Calculated properties

aqueous reaction HOCl + H16OSi10 (SMILES O[SiH]1[SiH]2[SiH2][SiH]3[SiH2][SiH]([SiH2]2)[SiH2][SiH]1[SiH2]3) → HCl + H16O2Si10 (SMILES O[Si]1(O)[SiH]2[SiH2][SiH]3[SiH2][SiH]([SiH2]2)[SiH2][SiH]1[SiH2]3), in pure water, 1 M undissociated molecules, continuum solvation only; LC-ωPBE-D3(BJ)/SMD//B3LYP-D4 (remark: checked against only a few measurements); Gibbs free energy of reaction at 25 °C -352.2 kJ mol⁻¹
a P vacancy near the interface of HfO2 on In-terminated InP(001), 2.0 Å into the InP from interface 2, the lower cation-terminated (001) face of InP against HfO2, at a site bonded to 4 In; HSE06 (remark: one site in one model; one charge is only metastable; the defect moves or rebonds away from this site; includes a wider rearrangement of the stack; not converged with the cell's size; this method missed its lab check); vertical CTL from q = -4 to q = -3 with respect to the InP VBM 1.90 eV; Franck-Condon relaxation energy in charge state -3 after the vertical transition from -4 0.34 eV; total mass-weighted displacement, -3/-4 7.2 amu^½ Å
isolated Pt atom on Cl–Si(111) with one Cl bonded to every outermost Si atom; rev-vdW-DF2 (remark: the same calculation in r2SCAN+rVV10 missed its lab check on metal adatoms; the adatom is metastable, as it's lower once it enters or rearranges the surface; it lies within the top layers, so is no ordinary adatom); Ead, free-atom reference (negative for exothermic adsorption) -4.555 eV
InGaZnO4 [P2/m], Zn on Ga's site next to a vacancy of Ga, with its cations ordered, net spin 3 μB at charge +1 and 2 μB at charge 0, in a metastable form at charge +1; r2SCAN (remark: the same atoms are lower as another defect; one charge would lose its carrier to a band; one vibration describes it poorly; such values missed their lab check); effective phonon energy at charge +1, +1/0 configuration coordinate 11 meV; Huang–Rhys factor in charge state 0, starting from the geometry of charge state +1 13; effective phonon energy at charge 0, +1/0 configuration coordinate 14 meV; free-to-bound emission linewidth at 0 K (electron capture in charge state +1) 0.32 eV
a-In-Ga-Zn-O (In:Ga:Zn = 3:1:1) containing an H_i defect, sample average; HISS + transition-state theory with r2SCAN prefactors (remark: a learned potential made the glass; the activation energy is too high, to judge by measurements); log₁₀(D / cm² s⁻¹) in charge state +1 at 100 °C -18.8
gas-phase oxidative addition Rh(EtCp) + CH3OH → RhH(CH3O)(EtCp); ωB97X-D3(BJ); ΔS‡(298 K, 1 bar) relative to separated reactants on the singlet surface -194.9 J/(mol K); ZPVE term in the enthalpy barrier for the singlet channel with respect to infinitely separated reactants -6.7 kJ mol⁻¹
CoAl (cobalt aluminide) [No. 221], under uniaxial compression along [111], all other stress components relaxed; PBEsol; compressive load per unit instantaneous area at 0.8% axial shortening 3.00 GPa; compressive load per unit instantaneous area at 2% axial shortening 7.93 GPa; compressive load per unit instantaneous area at 4% axial shortening 17.4 GPa; compressive load per unit instantaneous area at 6% axial shortening 28.6 GPa; compressive load per unit instantaneous area at 8% axial shortening 41.9 GPa; compressive load per unit instantaneous area at 10% axial shortening 57.6 GPa
oxygen vacancy in amorphous indium–niobium oxide (In:Nb atomic ratio 5:1), electron chemical potential at the CBM, ½O₂ as the reservoir; HSE06 (remark: a learned potential made the glass; not checked against measurements; single trapped electrons weren't searched, and may be lower in hybrids); site-to-site variation (standard deviation) of ΔHf for the defect with charge +2 0.42 eV
Ag (silver) [No. 225], tensile loading in the [111] direction, uniaxial stress state; r2SCAN (remark: past the first instability in r2SCAN); minimum eigenvalue of the acoustic tensor at 10% tensile strain -1.4 GPa; minimum eigenvalue of the acoustic tensor at 17.5% tensile strain -8.2 GPa
amorphous In-Ga mixed oxide with a molar In-to-Ga ratio of 3:1, O atom (bonded to 3 In; 2.84 Å from the defect) at an O vacancy holding one H (charge -1; as H on metal; the missing O was bonded to 3 In and 1 Ga; nearest metals In at 2.1 Å, In at 2.2 Å, Ga at 2.5 Å, In at 2.7 Å and In at 3.6 Å); r2SCAN (remark: such values missed their lab check; a learned potential made the glass; it may ionize in a larger cell; metals trap two of the electrons, and in HSE06 such forms are almost never as stable as charge +1); ¹⁷O quadrupole coupling C_Q (eQV_zz/h) 5.20 MHz; quadrupolar asymmetry 0.53
reaction Ni(CH2CHCH2)(Cp)* → Ni(Cp)* + CH2CHCH2* on Al-terminated NiAl(100); harmonic transition-state theory on RPBE//rev-vdW-DF2 (remark: the saddle has no imaginary mode on a rigid slab; the barrier may be too low, as DFT didn't follow the whole path); decadic logarithm of the forward rate coefficient in s⁻¹ at 200 °C 10.7; decadic logarithm of the forward rate coefficient in s⁻¹ at 300 °C 11.0; decadic logarithm of the forward rate coefficient in s⁻¹ at 400 °C 11.2; log10(k_rev/s⁻¹) at 300 °C, per site at unit coverages -3.7; log10 of the reaction probability per incident gas molecule at 300 °C 0.0
TiN(111), with a full layer of F in the places of the next N, recoil ejection of F from the surface, kick along the outward normal to the F atom, which has 3 F-Ti bonds to the surface and lies 0.02 Å below the highest atom, 0.93 nm² cell at 0 K, one trajectory after a recoil of 7.286 eV; r2SCAN molecular dynamics; max. F restoring force 3.14 eV/Å; height gained by the fluorine atom at the force maximum 0.80 Å; exit angle relative to the surface normal as the fluorine breaks free 1 °; lateral kinetic energy of the F atom as it clears the surface 0.00 eV; substrate kinetic energy as the fluorine atom escapes from the surface 0.18 eV; displacement of the most displaced slab atom as the fluorine atom clears the surface 0.25 Å
ZrSiO4 [I41/amd], P on Si's site next to a vacancy of Si, charge 0, spin 1/2, about Cs symmetry, nucleus: O with 1 O at 1.30 Å and 2 Zr at 2.15 to 2.85 Å, with the most spin, mean of 2 alike; r2SCAN on HSE06 geometries; nuclear quadrupole coupling constant of ¹⁷O -13.7 MHz; net spin within the atom's Voronoi cell 0.495 electrons
La₂O₃ (0001) facet (hexagonal phase, hydroxylated with OH, rearranged) with Br in place of OH at an areal density of 2.5 nm⁻², surface unit cell of 1.20 nm²; HSE06//r2SCAN+rVV10 (remark: a rebuilt layer, which a real surface needn't reach); vacuum-level shift ΔE_vac from the unmodified surface, with the slab-interior potential as reference 1.29 eV
amorphous indium gallium zinc oxide with an atomic ratio of In:Ga:Zn = 1:2:1, O atom (bonded to 2 Ga and 1 Zn; 2.73 Å from the defect) at an O vacancy with one H 2.3 Å away (charge -1; as H on metal; the missing O was bonded to 1 In, 2 Ga and 1 Zn; the metals nearest to the vacant site are Ga at 1.6 Å, In at 1.7 Å, Ga at 2.5 Å, Zn at 2.6 Å and In at 3.7 Å); HSE06 on r2SCAN geometries (remark: such values missed their lab check; a learned potential made the glass; metals trap two of the electrons, and in HSE06 such forms are almost never as stable as charge +1); ¹⁷O quadrupole coupling C_Q (eQV_zz/h) 5.34 MHz
amorphous In-Zn mixed oxide with a molar In-to-Zn ratio of 1:2, O atom (bonded to 2 In and 3 Zn; 2.84 Å from the defect) at an O vacancy (charge +2; the missing O was bonded to 2 In and 2 Zn; nearest metals In at 2.4 Å, Zn at 2.5 Å, Zn at 2.7 Å, In at 2.8 Å and Zn at 2.9 Å); HSE06 on r2SCAN geometries (remark: such values missed their lab check; a learned potential made the glass; includes a lasting rearrangement of the glass); ¹⁷O quadrupole coupling C_Q (eQV_zz/h) 3.34 MHz
gaseous SnO2, name: tin dioxide; binary-encounter-Bethe (BEB) theory on G0W0 levels//ωB97X-D3(BJ) (remark: not checked against measurements); total electron impact ionisation cross-section at 100 eV 7.07 Å²; total electron impact ionisation cross-section at 200 eV 5.77 Å²; total electron impact ionisation cross-section at 500 eV 3.47 Å²; total electron impact ionisation cross-section at 1000 eV 2.13 Å²
alpha-alumina [No. 167], zinc-silicon pair (Zn_Al–Si_Al), charge -1, spin 1/2, about C1 symmetry, nucleus: O with 3 Al at 1.80 to 1.91 Å, 2.3 Å from the atom with the most spin; r2SCAN on HSE06 geometries (remark: this charge is never the stable one); nuclear quadrupole coupling constant of ¹⁷O 2.27 MHz; net spin within the atom's Voronoi cell 0.084 electrons
(110) face of silicon capped with chlorine atoms, neutral N atom on Si's site, surface cell area 1.25 nm²; r2SCAN+rVV10 (remark: includes a rearrangement of the surface; includes the strain of a crowded layer; the dopant has lost some of that site's bonds); ⟨d(N–host)⟩ for the bonds of N in the top atomic layer 1.80 Å
monoclinic gallium oxide, magnesium-magnesium pair (Mg_Ga–Mg_Ga), charge +1, spin 3/2, on the Ga site with 6 O at a mean 2.00 Å and the Ga site with 6 O at a mean 2.00 Å, about C1 symmetry, nucleus: O with 2 Ga at 1.91 to 2.12 Å and 1 Mg at 2.15 Å, with the most spin; HSE06; site-projected net spin of p character (PAW sphere) 0.701 electrons
amorphous indium gallium zinc oxide with an atomic ratio of In:Ga:Zn = 1:3:6, Zn atom (bonded to 5 O; 2.47 Å from the defect) at interstitial H (charge +1; as a hydroxyl; nearest metals Zn at 2.4 Å, Zn at 2.4 Å, Zn at 2.5 Å, In at 2.8 Å and Ga at 2.8 Å); HSE06 on r2SCAN geometries (remark: such values missed their lab check; a learned potential made the glass; includes a lasting rearrangement of the glass); QCC C_Q for Zn-67 21.7 MHz
wurtzite gallium nitride [No. 186], substitutional rhenium on the gallium site (Re_Ga), charge +3, spin 1/2, about Cs symmetry, nucleus: Ga with 4 N at 1.91 to 2.09 Å, 3.29 Å from the atom with the most spin; r2SCAN on HSE06 geometries (remark: the isotropic part lacks core polarization; in a test radical the isotropic part was over 25% off the all-electron value); Fermi contact term for ⁶⁹Ga 6.15 MHz; anisotropic part (A∥ − a_iso)/2 of the ⁶⁹Ga hyperfine interaction 0.55 MHz
wurtzite aluminum nitride, substitutional lithium on the aluminum site (Li_Al), μ_tot(q = 0) = 2 μB, μ_tot(q = -1) = 1 μB; HISS (remark: this method missed its lab check); ε(0/−) − Ev 1.56 eV; Ec − ε(0/−) 5.06 eV
amorphous In-Zn oxide (In:Zn = 1:5), Zn atom (bonded to 4 O; 3.93 Å from the defect) at an O vacancy (charge 0; the missing O was bonded to 1 In and 3 Zn; nearest metals Zn at 1.3 Å, Zn at 1.5 Å, Zn at 2.1 Å, In at 2.6 Å and In at 3.4 Å); r2SCAN (remark: not checked against measurements; a learned potential made the glass; includes a lasting rearrangement of the glass; with the core hole its sign may differ); initial-state contribution to the Zn 1s binding energy shift from the average over Zn atoms in the defect-free film -0.40 eV; Zn 1s binding energy shift in the initial-state approximation, relative to the same atom without the defect -0.26 eV